First-principles data

When the reaction Hf* + 4 F* + 3 HCOOH(g) → Hf vacancy + HfF(HCOO)3(g) + 3 HF(g) at a top Hf atom (originally bonded to 6 F; already out on the surface, 6.3 Å from its lattice site) on fluorinated monoclinic HfO2(-111), with 18.3 F per nm² (in a rebuilt form of the surface, 1.31 nm² cell) is calculated with HSE06-D3(BJ)//r2SCAN+rVV10 (remark: r2SCAN+rVV10 missed its lab check on which materials etch; the surface has many rebuilt forms, and lower ones may exist; the surface is metastable, as it has a lower form), the overall reaction energy per atom removed is 2.94 eV.